Simulation summary

| Crystal | Symmetry | System | Functional | Remark | Result |
|---|---|---|---|---|---|
| silver interstitial in hydrogenated silicon nitride glass (SiN:H), 20 at.% hydrogen | - | charge +2 e, most stable site in each amorphous cell, cell-averaged | DFT (r2SCAN) | the glass is a bond-switching model; charge or spin leaves the guest in some cells; the guest binds to a flaw of the glass in some cells | Bader charge of Ag 0.59 e; net spin moment 1 μB |
| wurtzite GaN | - | Mn-vacancy pair (Mn(Ga)–Vac(N)), μ_tot(q = +1) = 4 μB, μ_tot(q = 0) = 5 μB, q = +1 in a metastable atomic configuration | DD-r²SCAN | - | mass-weighted displacement ΔQ between the charge states (+1/0) 2.23 amu^½ Å; largest displacement of an atom between the charge states (+1/0) 0.22 Å |
| gas-phase conversion of SiCl2(CH3)2 to SiCl3CH3 via protonolysis by HCl with release of CH4 | - | - | ωB97X-D3(BJ) | - | activation entropy at 298 K and 1 bar (from separated reactants, singlet path) -144.0 J/(mol K); zero-point contribution to the activation enthalpy (from separated reactants, singlet path) 4.9 kJ/mol |
| Mo(110)-(2×1)-O, 0.5 ML O in threefold hollow sites | - | one impact of a neutral 15 eV Ar atom, incident along the normal, on a line that passes 0.97 Å from Mo 0.1 Å below the top and 1.70 Å from Mo at the top, slab at 0 K, at the moment of the greatest force on the projectile | r²SCAN molecular dynamics | one trajectory, not a mean | force on the projectile 28.0 eV/Å; distance from the projectile to the nearest Mo atom 1.77 Å; depth of the projectile (below the host's highest atom, negative above it) -1.22 Å; kinetic energy of the projectile 3.23 eV |
| HfO2(-111) (monoclinic, hydroxylated, 2.3 terminal OH nm⁻² + 2.3 bridging OH nm⁻²) | - | C atom (in C8H13HfO; bonded to 3 C and Hf) of the adsorbed product of the step O-H* + Hf(MeCp)2Me(OMe) → O-Hf(MeCp)Me(OMe)* + MeCpH, adsorption density 0.76 nm⁻² | r²SCAN ΔSCF on r²SCAN+rVV10 geometries | not checked against measurements; the product may have lower forms | core-level C 1s binding-energy shift (relative to C bonded to 3 C and Hf in gaseous Hf(MeCp)2Me(OMe)) -0.20 eV |
| amorphous InGaZnO4 with 6.9 OH/nm² | - | band of the Al-O stretch of OH bonded to Al and In (mixed with the Al-O stretch of OH bonded to Al and Zn; one mode per cell) at the reacting site after the step O-AlCl2* + H2O → O-AlCl(OH)* + HCl (earlier: AlCl3 monomer binds at O-H and loses Cl as HCl), lateral cell size 1.2 nm² | rev-vdW-DF2 | one small patch, and a learned potential made the glass; the product may have lower forms | mean length of the stretching bonds 1.815 Å |
| zinc-blende ZnS | - | Ag-Al pair (Ag(Zn)–Al(Zn)), charge-state-specific ground-state geometry | DFT (r2SCAN) | not checked against measurements | lowest principal value of the elastic dipole (positive if it expands the crystal) (charge +1, Fermi level at the valence band top) 1.9 eV; middle principal value of the elastic dipole (positive if it expands the crystal) (charge +1, Fermi level at the valence band top) 5.4 eV; highest principal value of the elastic dipole (positive if it expands the crystal) (charge +1, Fermi level at the valence band top) 5.9 eV |
| orthorhombic ZrSi2 | Cmcm | vacancy-mediated migration of Cr, replacing Zr, paired with a vacancy on the Zr sublattice, axis lengths c < a < b | RPBE on r²SCAN geometries | not checked against measurements; may not be converged with the cell's size | solute-vacancy binding energy (positive if they attract) 0.14 eV |
| C | Fd-3m | Tc on C's site, net spin 1 μB at charge 0 and 0 μB at charge -1 | hybrid DFT (HSE06) | - | transition level above valence band (0/-1) 2.97 eV; transition level below conduction band (0/-1) 2.32 eV |
| substrate-free Hf0.5Zr0.5O2 film with a thickness of 6 cation layers, cut parallel to the (001) plane of the polar Pca21 crystal | - | polar axis c, Hf and Zr in alternate planes, 1×2 cell, with 2 × (OH⁻ added on the positive face and H⁺ added on the negative face), doped with 1 N for O and 1 F for O per 53 Å² cell, dopants in the outermost cation layer at the polarization's negative face | LDA on r²SCAN+rVV10 geometries | not checked against measurements; sensitive to the arrangement of H | change on doping in the vacuum-level step (polarization's positive face minus polarization's negative face) -0.85 eV |
| 4H-SiC | - | Ti-C pair (Ti(Si)–C(i)), 4H polytype, charge -1, spin 1/2, on the quasi-cubic site of Si, about Cs symmetry, nucleus: C with 1 C at 1.38 Å, 2 Si at 1.80 to 1.81 Å and 1 Ti at 2.08 Å, 1.38 Å from the atom with the most spin | hybrid DFT (HSE06) | - | isotropic ¹³C hyperfine coupling a -16.1 MHz; axial ¹³C hyperfine coupling b (A∥ = a + 2b) 7.85 MHz; net spin on the atom (in its Voronoi cell) 0.068 electrons; net s spin on the atom (in its PAW sphere) -0.001 electrons; net p spin on the atom (in its PAW sphere) 0.028 electrons |
| Al2O3 on SiO2 (both amorphous) | - | O vacancy (charge 0; 5.2 Å into the amorphous Al2O3 from the interface; nearest its centre are Al at 1.9 Å, Al at 2.1 Å and Al at 2.1 Å) in a stack | PBEsol on HSE06 geometries | atoms' shifts narrowly missed their lab check; one small model of the interface | initial-state O 1s binding-energy shift caused by the defect (one atom 2.6 Å from the defect's centre, the higher in value of 2 sorts there) 0.28 eV; initial-state O 1s binding-energy shift caused by the defect (one atom 2.7 Å from the defect's centre, the 3rd highest in value of 3 sorts there) -0.17 eV; initial-state O 1s binding-energy shift caused by the defect (one atom 2.7 Å from the defect's centre, the 2nd highest in value of 3 sorts there) 0.03 eV; initial-state O 1s binding-energy shift caused by the defect (one atom 2.7 Å from the defect's centre, the highest in value of 3 sorts there) 0.21 eV; initial-state O 1s binding-energy shift caused by the defect (one atom 2.9 Å from the defect's centre) -0.01 eV; initial-state O 1s binding-energy shift caused by the defect (one atom 3.0 Å from the defect's centre) 0.22 eV |
| interstitial N2 in a-InGaZnO with In:Ga:Zn = 3:1:2 | - | - | HISS | a learned potential made the glass; not checked against measurements; a lower hop is often missed; one hop doesn't show how mobile it is | standard deviation over sites beside voids of the lowest single-hop barrier (charge 0, N2 moves to another place) 0.82 eV |
| reaction Al(Me-amd)(C2H5)2* → Al(Me-amd)(C2H5)* + C2H5* on Al/Cu-terminated θ-CuAl2(101) | - | Me-amd: N,N'-dimethylacetamidinate | harmonic transition-state theory on rev-vdW-DF2 | this method missed its lab check on barriers | log10 of the forward rate constant in s⁻¹ (200 °C) 9.3; log10 of the forward rate constant in s⁻¹ (300 °C) 9.8; log10 of the forward rate constant in s⁻¹ (400 °C) 10.2; log10 of the backward rate constant in s⁻¹ (300 °C, per site at unit coverages) 6.6; log10 of the reaction probability per collision from the gas (300 °C) 0.0 |
| Sb2Te3 | - | knocked-on tellurium atom, tetradymite structure, 3-fold coordinated by Sb, 140-atom supercell at 0 K, r2SCAN+rVV10 lattice constants, recoil ~3° from [000-1] and 121° from a bond direction, impact parameter 2.2 Å with the Sb atom 4.8 Å ahead | r²SCAN molecular dynamics | not checked against measurements; an atom ends near the limit at which its site counts as vacant | threshold displacement energy (for a Frenkel pair, not necessarily of the struck atom) 11.4 eV |
| Sn-for-W substitution in amorphous W39Si23N38 | - | averaged over the different sites | RPBE on r²SCAN geometries | not checked against measurements; a learned potential made the glass; some hops end in hardly any well; only 1 site gave a value; sites were chosen for an easy hop of the host's atom | activation energy of the vacancy hop relative to W's own (barrier difference less binding) -0.08 eV |
| amorphous SiC:H dielectric whose H atomic fraction is 42% (represented by Si40C44H60) | - | reaction Si-CH3 + CH3OH → Si-OCH3 + CH4 of one molecule with one Si-CH3 bond, at one 1.89 Å bond picked for a low product, with the attacked Si bonded to 4 C, and the leaving C to 3 H and 1 Si at angles of 104°, 109° and 122° to the bond, before the molecule comes | r²SCAN+rVV10 | the glass is a bond-switching model | Bader charge of the attacked Si 2.79 e; Bader charge of the leaving C -0.72 e |
| monoclinic ScAl7N8 | Cm | Ce replacing Sc, ordered alloy | DFT (r2SCAN) | - | distance from the Ce atom to its nearest neighbour, N (charge 0) 2.21 Å; displacement of the Ce atom from the lattice site (charge 0) 0.05 Å; distance from the Ce atom to its nearest neighbour, N (charge -1) 2.24 Å; displacement of the Ce atom from the lattice site (charge -1) 0.09 Å |
| gaseous POI2 | - | name: diiodooxophosphorus | binary-encounter-Bethe (BEB) theory on G0W0 levels//ωB97X-D3(BJ) | not checked against measurements | electron energy at the peak of the ionization cross section 62 eV |
| Al_1 on Ag(110) | - | - | transition-state theory on RPBE with r²SCAN+rVV10's prefactor | the same calculation in r2SCAN+rVV10 missed its lab check on barriers; the prefactor is assumed, and may be tenfold off | rate per path of exchange with a surface atom (25 °C) 3.6e+10 s⁻¹; rate per path of exchange with a surface atom (100 °C) 8.8e+10 s⁻¹ |
| CH3OH on Cp-precovered Rh(211) (1.7 Cp/nm²) | - | simulation cell of 1.78 nm² in the surface plane | optB88-vdW//rev-vdW-DF2 | the same calculation in rev-vdW-DF2 missed its lab check on clean surfaces; the search may have missed a lower arrangement of the layer; the clean surface's cell may differ in width | change in adsorption energy from the clean surface (positive if weaker) 0.09 eV |
| reaction Ir(C2H4)2(Cp)* → Ir(C2H4)2* + (Cp)* on Ir(211) precovered with 7.7 O per nm² | - | simulation cell of 1.82 nm² in the surface plane | harmonic transition-state theory on optB88-vdW//rev-vdW-DF2 | the same calculation in rev-vdW-DF2 missed its lab check on clean surfaces' barriers; the barrier may be too high, as the path starts above the reactants' lowest state; a lower path may have been missed; any barrier to entering the layer is left out; DFT didn't follow the whole path; may be too fast, as any rise to the separated fragments isn't counted | log10 of the reaction probability per collision from the gas (300 °C, if the layer doesn't block it) 0.0 |
| ZrO2 in the tetragonal P42/nmc structure with Mg replacing 6.25% of the cations, charge-balanced by vacancies on 3.12% of the O sites | - | polar-phase (111) in-plane lattice, ε∥ = -2%, this phase in its lowest-energy epitaxial orientation, single quasirandom Zr30Mg2O62 supercell | DFT (r2SCAN) | the same calculation in r2SCAN+rVV10 missed its lab check | energy relative to the antipolar Pbca film -1.9 meV per formula unit |
| oxygen grain-boundary diffusion along the CSL Σ5 (210)[001] symmetric tilt boundary in face-centred cubic copper | - | - | DFT-PBEsol | the same calculation in r2SCAN missed its lab check | energy of the substitutional O above the most stable state of O there 0.25 eV; energy of the interstitial O above the most stable state of O there 0.00 eV |
| decomposition of surface-bound CH3CCHCCH to surface-bound CH3CCHC and CH on aluminum-terminated Ni2Al3(10-11) | - | - | rev-vdW-DF2 | this method missed its lab check | activation barrier from the adsorbed reactant 1.43 eV |
| Zn2SiO4 glass | - | reaction Si-O + NH3 → Si-NH2 + H-O of one molecule with one Si-O bond, on average for 3 bonds taken as representative | r²SCAN+rVV10 | barely checked against measurements; a learned potential made the glass; probably about 0.2 eV too low, to judge by coupled cluster on molecules; the search is unsure in glasses with a metal; at some sites the attacked bond doesn't fully break; at some sites a higher saddle may lie on the way | transition-state energy (relative to the free gas and the empty glass) 1.96 eV |
| a shorted capacitor of polar (Pca21) ZrO2 (001) between Mo(110) electrodes | - | 8 cation planes thick, bcc Mo strained to fit the film, abrupt single-domain model, polarization counted from cubic fluorite, with 1/2 H added for each outermost cation at its top interface | TASK on r²SCAN+rVV10 geometries | not checked against measurements; such voltages were far off in lab checks, mostly with the wrong sign | built-in voltage (top electron barrier minus bottom, at zero displacement field) 0.02 V |
| wurtzite BeO | P63mc | N in an interstitial position, defect charge of -1 | hybrid DFT (HSE06) | - | distance from N to Be (the 4th nearest Be) 2.04 Å; stretching force constant between N and Be (the 4th nearest Be) -0.3 eV/Å² |
| gas-phase dissociative electron attachment e⁻ + MoO2H(iPr-amd) → Mo(O)H(iPr-amd) + O⁻ | - | iPr-amd: N,N'-diisopropylacetamidinato | ωB97M-V//ωB97X-D3(BJ) | not checked against measurements; a ground state's spin is unsure | thermochemical threshold energy at 0 K 4.63 eV |
| OH2_Se defect in free-standing single-layer 2H-WSe2 | - | - | rev-vdW-DF2 | such values missed their lab check | transition level above valence band (+2/+1) 0.03 eV; transition level below conduction band (+2/+1) 1.57 eV; transition level relative to the vacuum level (+2/+1) -5.29 eV |
| the aqueous cleavage of the Ge-N bond of GeF3-NHGe(OH)3 (a cluster model of the oxidised surface of a nitride of Ge) by OH⁻ | - | 3 further explicit waters, etchant at 1 mol/L, an alternative to the lowest path found, associative path | LC-ωPBE-D3(BJ)/SMD//B3LYP-D4 | this method missed its lab check; rough, as a constrained structure stands in for a saddle | Gibbs energy barrier at 25 °C (largest rise from the reactants or any minimum reached first) 41.7 kJ/mol |
| amorphous InGaZnO_x (In/Ga/Zn molar ratio 1/3/6) | - | O atom (bonded to 2 Ga and 1 Zn at 1.81 to 1.98 Å), quenched, defect-free, sample ID 8 | DFT (r2SCAN) | such values missed their lab check; a learned potential made the glass | quadrupole coupling C_Q of ¹⁷O 4.93 MHz; field-gradient asymmetry η 0.61 |